* CO-precovered Ru(10-15) (8.9 CO per nm²) with adsorbed HCOOH, 1.35 nm² cell: rev-vdW-DF2 (remark: the layer rearranges into a higher form than its reference, and a lower one may exist; the search may have missed a lower arrangement of the layer) net Bader charge on the adsorbate 0.09 e, work function change on adsorption -0.67 eV, highest harmonic wavenumber of the adsorbate 3144 cm-1
* A-type lanthanum(III) oxide, germanium dopant on a lanthanum site complexed with an yttrium dopant on a lanthanum site, charge 0, spin 1/2, about Cs symmetry, nucleus: La with 7 O at 2.34 to 2.70 Å, 3.45 Å from the atom with the most spin, mean of 2 alike: DD-PBE0 on HSE06 geometries (remark: this charge is never the stable one; the isotropic part lacks core polarization) isotropic ¹³⁹La hyperfine coupling a 16.7 MHz, axial ¹³⁹La hyperfine coupling b (A∥ = a + 2b) 0.75 MHz
* elementary step Mo((CH3)3CN)2(N(CH3)2)2(ads) → Mo((CH3)3CN)2(N(CH3)2)(ads) + N(CH3)2(ads) on CO-precovered Mo(321) (5.4 CO nm⁻²), 1.67 nm² cell: rev-vdW-DF2 (remark: this method missed its lab check on clean surfaces' barriers; the barrier may be far too high, as the path may not begin at the reactant's lowest pose) activation barrier from the adsorbed reactant 0.56 eV, energy of the transition state relative to the gas-phase reactant -2.73 eV, energy of the transition state less that on the clean surface, both relative to the gas 1.70 eV
* the aqueous cleavage of the Si-Si bond of SiF3-Si(OH)3 (a cluster model of silicon) by HF, 3 further explicit waters, etchant at 1 mol/L, associative path: PBE0-D3(BJ)/SMD//B3LYP-D4 (remark: this method missed its lab check; in ωB97M-V/SMD it lies below a neighboring minimum, so is no barrier from that side) Gibbs energy of the third transition state relative to the separated reactants (H transfer, 25 °C) 70.6 kJ/mol
* monoclinic ZrO2 (space group P21/c), La on Zr's site next to interstitial H, charge -2: DFT (r2SCAN) Bader charge of O (one atom 3.0 Å from the defect's centre) -1.37 e, Bader charge of Zr (one atom 3.1 Å from the defect's centre) 2.60 e, Bader charge of O (mean over 2 atoms 3.2 Å from the defect's centre) -1.35 e, Bader charge of O (one atom 3.5 Å from the defect's centre) -1.34 e, Bader charge of O (one atom 3.6 Å from the defect's centre) -1.36 e, Bader charge of O (one atom 3.7 Å from the defect's centre) -1.36 e
* c-boron nitride, vacant boron site complexed with interstitial hydrogen, charge -1, spin 1/2, about Cs symmetry, nucleus: N with 3 B at 1.52 to 1.53 Å, with the most spin: DD-PBE0 on HSE06 geometries isotropic ¹⁴N hyperfine coupling a 44.3 MHz, axial ¹⁴N hyperfine coupling b (A∥ = a + 2b) 33.9 MHz, quadrupole coupling eQVzz/h of ¹⁴N 2.51 MHz, net spin on the atom (in its Voronoi cell) 0.621 electrons
* amorphous 1:3:6 indium-gallium-zinc oxide, Ga atom (bonded to 5 O; to 4 O without the defect; 2.46 Å from the defect) at interstitial H (charge -1; as a hydroxyl; nearest metals Ga at 2.5 Å, Zn at 2.7 Å, Ga at 2.8 Å, Zn at 2.9 Å and In at 2.9 Å): HSE06 on r2SCAN geometries (remark: such values missed their lab check; a learned potential made the glass; metals trap two of the electrons, and in HSE06 such forms are almost never as stable as charge +1; includes a lasting rearrangement of the glass) quadrupole coupling C_Q of ⁷¹Ga -12.1 MHz
* gaseous Te2, name: ditellurium: binary-encounter-Bethe (BEB) theory on G0W0 levels//ωB97X-D3(BJ) (remark: this method missed its lab check) peak total electron-impact ionization cross section 11.9 Å²